DFT results

monoclinic GdK3F6 (space group P21/c, monoclinic) | r2SCAN | density: 3.42 g/cm³ | energy above competing phases: 33 meV/atom | cohesive energy: 4.71 eV/atom
monoclinic LuCaRbSe3 (space group P21/m, monoclinic) | r2SCAN+rVV10 | density: 5.29 g/cm³ | cohesive energy: 4.68 eV/atom
tetragonal Al2Ru2Nd2B (space group I4/mmm, tetragonal) | PBE | density: 6.68 g/cm³ | energy above competing phases: 0 meV/atom | states at Fermi level: 0.81 per eV per atom
monoclinic TlAu2C3N3 (space group Cm, monoclinic) | r2SCAN | density: 6.32 g/cm³ | cohesive energy: 4.81 eV/atom
stannite Cu2ZnSiTe4 (space group I-42m) | r2SCAN+rVV10 | density: 5.80 g/cm³ | energy above competing phases: 9 meV/atom | cohesive energy: 3.30 eV/atom; vs experimental value: density = 5.77 g/cm³ (stannite, 300 K, X-ray)
monoclinic In2Mg2Te5 (space group P21, monoclinic) | PBE | density: 4.64 g/cm³ | energy above competing phases: 12 meV/atom | cohesive energy: 2.76 eV/atom
orthorhombic Mo2ThCaO6 (space group Pmn21, orthorhombic) | r2SCAN | density: 7.36 g/cm³ | energy above competing phases: 161 meV/atom | cohesive energy: 6.39 eV/atom
monoclinic BrCl3O (space group P21, monoclinic) | rev-vdW-DF2 | density: 2.54 g/cm³ | energy above competing phases: 149 meV/atom
tetragonal CuPt4PdCo2 (space group P4mm, tetragonal) | r2SCAN | density: 16.05 g/cm³ | energy above competing phases: 19 meV/atom | cohesive energy: 5.15 eV/atom | states at Fermi level: 0.85 per eV per atom
monoclinic Ni3NaO5 (space group P21/m, monoclinic) | r2SCAN+U | density: 5.40 g/cm³ | states at Fermi level: 0.049 per eV per atom
hexagonal TaSc2LiC2 (space group P63/mmc, hexagonal) | r2SCAN | density: 5.22 g/cm³ | cohesive energy: 6.06 eV/atom | states at Fermi level: 0.43 per eV per atom
orthorhombic MgBaGeSe4 (space group Ama2, orthorhombic) | r2SCAN+rVV10 | density: 4.44 g/cm³ | energy above competing phases: 4 meV/atom | cohesive energy: 4.00 eV/atom
BeF2 (space group P-4m2) | PBE | density: 1.39 g/cm³ | energy above competing phases: 11 meV/atom | cohesive energy: 5.26 eV/atom; vs experimental value: BeF2 (amorphous, glass): density = 1.982 g/cm³; BeF2 (phase not stated): cohesive energy = 5.13 eV per atom (heats of formation)
hexagonal CuMnP (space group P-62m, hexagonal) | r2SCAN | density: 6.12 g/cm³ | states at Fermi level: 0.19 per eV per atom
tetragonal AlZn2LiTe4 (space group I-4, tetragonal) | r2SCAN+rVV10 | density: 4.90 g/cm³ | cohesive energy: 3.01 eV/atom
monoclinic MoLi3Cl6 (space group Cm, monoclinic) | r2SCAN | density: 2.67 g/cm³ | energy above competing phases: 47 meV/atom | cohesive energy: 3.49 eV/atom
Co3Sb2O6 (space group I-43m) | r2SCAN+U | density: 4.57 g/cm³
TlAuSe (space group C2/m) | r2SCAN+rVV10 | density: 9.65 g/cm³ | cohesive energy: 3.20 eV/atom
Mg3Ag4Zn (space group I4/mmm) | r2SCAN | density: 6.85 g/cm³ | energy above competing phases: 5 meV/atom | cohesive energy: 2.43 eV/atom | states at Fermi level: 0.28 per eV per atom
AlMoB MAB phase (space group Cmcm, orthorhombic) | PBE | density: 6.32 g/cm³ | energy above competing phases: -49 meV/atom | cohesive energy: 5.78 eV/atom | states at Fermi level: 0.23 per eV per atom; vs experimental value: density = 6.373 g/cm³
orthorhombic Co7FeMn4Si4 (space group Amm2, orthorhombic) | r2SCAN | density: 7.51 g/cm³ | energy above competing phases: 20 meV/atom | cohesive energy: 4.78 eV/atom | states at Fermi level: 0.25 per eV per atom
tetragonal LiTeF5 (space group P4/n, tetragonal) | r2SCAN+D4 | density: 4.02 g/cm³ | energy above competing phases: -17 meV/atom
KCuMn3Se4 (space group Cmme) | r2SCAN | density: 4.08 g/cm³ | energy above competing phases: 25 meV/atom | cohesive energy: 3.65 eV/atom
tetragonal CdCuKSe2 (space group I-4m2, tetragonal) | r2SCAN | density: 5.02 g/cm³ | energy above competing phases: 57 meV/atom | cohesive energy: 2.94 eV/atom